crystal  system  theory  remark  quadrupole coupling C_Q of ¹⁷O [MHz]
non-crystalline InGaZnO₄  O atom (bonded to 2 In and 2 Zn; 3.91 Å from the defect) at an O vacancy (charge 0; the missing O was bonded to 2 In and 1 Ga; nearest metals In at 1.9 Å, In at 1.9 Å, Ga at 3.0 Å, In at 3.1 Å and Ga at 3.5 Å)  HSE06 on r²SCAN geometries  such values missed their lab check; a learned potential made the glass  2.20